Simulation summary

r²SCAN+rVV10//rev-vdW-DF2 predicts that cyclo[C(C(C)(CH3))CHCHC(CH2)CHCH] adsorbed on Ru(0001) (remark: the same calculation in rev-vdW-DF2 missed its lab check) has a formation energy (against CH4(g) and H2(g)) of 8.03 eV.